DFT results

Task: estimate the r2SCAN result for the Cl–vacancy complex in palladium (Pd) (space group Fm-3m, cubic) (remark: not checked against measurements; run without spin, though r2SCAN would give the crystal moments).
Answer: log10 of the vacancies per host atom needed to trap half of the Cl (100 °C) -43.8, log10 of the vacancies per host atom needed to trap half of the Cl (400 °C) -25.2 and log10 of the vacancies per host atom needed to trap half of the Cl (800 °C) -16.6

Q: What does RPBE on rescaled r2SCAN geometries give for the V_Al–Cl complex in nickel monoaluminide (NiAl) (space group Pm-3m, cubic) (remark: not checked against measurements; the small cell strains the interstitial, raising its energy; the lone vacancy reconstructs, with one Ni atom moved from its own site to a site of Al)?
A: The log10 of the vacancies per host atom needed to trap half of the Cl (100 °C) is -49.0, the log10 of the vacancies per host atom needed to trap half of the Cl (400 °C) is -27.3 and the log10 of the vacancies per host atom needed to trap half of the Cl (800 °C) is -17.2.

Q: What does r2SCAN+rVV10 on rescaled r2SCAN geometries give for the Cl–vacancy complex in tantalum metal (Ta) (space group Im-3m, cubic) (remark: not checked against measurements)?
A: The log10 of the vacancies per host atom needed to trap half of the Cl (100 °C) is -43.2, the log10 of the vacancies per host atom needed to trap half of the Cl (400 °C) is -24.3 and the log10 of the vacancies per host atom needed to trap half of the Cl (800 °C) is -15.6.

Q: What does PBEsol on rescaled r2SCAN geometries give for Cl trapped at a vacancy of Ti in TiSi2 (space group Fddd) (remark: not checked against measurements)?
A: The log10 of the vacancies per host atom needed to trap half of the Cl (100 °C) is -41.8, the log10 of the vacancies per host atom needed to trap half of the Cl (400 °C) is -23.5 and the log10 of the vacancies per host atom needed to trap half of the Cl (800 °C) is -15.0.

Q: What does PBEsol on rescaled r2SCAN geometries give for Cl trapped at a vacancy of Al in Al3Sc (space group Pm-3m) (remark: not checked against measurements)?
A: The log10 of the vacancies per host atom needed to trap half of the Cl (100 °C) is -48.3, the log10 of the vacancies per host atom needed to trap half of the Cl (400 °C) is -27.1 and the log10 of the vacancies per host atom needed to trap half of the Cl (800 °C) is -17.3.

Q: What does r2SCAN on rescaled RPBE geometries give for Cl trapped at a vacancy in Ni (space group Fm-3m) (ferromagnetic) (remark: not checked against measurements; this functional tends to overestimate metals' moments)?
A: The log10 of the vacancies per host atom needed to trap half of the Cl (100 °C) is -58.9, the log10 of the vacancies per host atom needed to trap half of the Cl (400 °C) is -33.6 and the log10 of the vacancies per host atom needed to trap half of the Cl (800 °C) is -21.9.

Task: estimate the RPBE on rescaled r2SCAN geometries result for the Cl–vacancy complex in ruthenium metal (Ru) (space group P63/mmc, hexagonal) (remark: not checked against measurements; the small cell strains the interstitial, raising its energy).
Answer: log10 of the vacancies per host atom needed to trap half of the Cl (100 °C) -77.8, log10 of the vacancies per host atom needed to trap half of the Cl (400 °C) -43.5 and log10 of the vacancies per host atom needed to trap half of the Cl (800 °C) -27.6

Q: What does r2SCAN give for the V_Zr–Cl complex in zirconium mononitride (ZrN) (space group Fm-3m, cubic) (remark: not checked against measurements; the small cell strains the interstitial, raising its energy)?
A: The log10 of the vacancies per host atom needed to trap half of the Cl (100 °C) is -46.8, the log10 of the vacancies per host atom needed to trap half of the Cl (400 °C) is -26.1 and the log10 of the vacancies per host atom needed to trap half of the Cl (800 °C) is -16.6.

Q: What does r2SCAN+rVV10 on rescaled r2SCAN geometries give for the V_Ru–Cl complex in ruthenium aluminide (RuAl) (space group Pm-3m, cubic) (remark: not checked against measurements)?
A: The log10 of the vacancies per host atom needed to trap half of the Cl (100 °C) is -51.3, the log10 of the vacancies per host atom needed to trap half of the Cl (400 °C) is -29.3 and the log10 of the vacancies per host atom needed to trap half of the Cl (800 °C) is -19.1.

Task: estimate the r2SCAN+rVV10 on rescaled r2SCAN geometries result for Cl trapped at a vacancy of Mo in Mo3Al (space group Pm-3n) (remark: not checked against measurements).
Answer: log10 of the vacancies per host atom needed to trap half of the Cl (100 °C) -82.9, log10 of the vacancies per host atom needed to trap half of the Cl (400 °C) -46.5 and log10 of the vacancies per host atom needed to trap half of the Cl (800 °C) -29.7

Q: What does r2SCAN+rVV10 on rescaled r2SCAN geometries give for the V_Al–Cl complex in titanium trialuminide (TiAl3) (space group I4/mmm, tetragonal) (the lowest of the inequivalent Al sites) (remark: not checked against measurements)?
A: The log10 of the vacancies per host atom needed to trap half of the Cl (100 °C) is -68.6, the log10 of the vacancies per host atom needed to trap half of the Cl (400 °C) is -38.2 and the log10 of the vacancies per host atom needed to trap half of the Cl (800 °C) is -24.2.

Task: estimate the PBEsol on rescaled r2SCAN geometries result for Cl trapped at a vacancy of Rh in RhAl (space group Pm-3m) (remark: not checked against measurements; the small cell strains the interstitial, raising its energy).
Answer: log10 of the vacancies per host atom needed to trap half of the Cl (100 °C) -60.2, log10 of the vacancies per host atom needed to trap half of the Cl (400 °C) -33.9 and log10 of the vacancies per host atom needed to trap half of the Cl (800 °C) -21.7